Calculated properties

Bi2Sb3GaTe9 (Cm) by r2SCAN+D3(BJ) => density of states within about 0.4 eV of the Fermi energy 0.147 states/eV per atom
C15 Rh2Ca, neutral Rh vacancy, 24-atom supercell by DFT-r2SCAN => density of states within about 0.4 eV of the Fermi energy 0.891 states/eV per atom
Co2Pt (I41/amd) by DFT-r2SCAN => density of states within about 0.4 eV of the Fermi energy 0.877 states/eV per atom, spin polarization near the Fermi level -75.07 %, largest local magnetic moment (spin contribution) 2.066 Bohr magnetons
BiCu7O12 (#204), neutral H interstitial defect, 40-atom supercell by r2SCAN+D3(BJ) => density of states within about 0.4 eV of the Fermi energy 0.349 states/eV per atom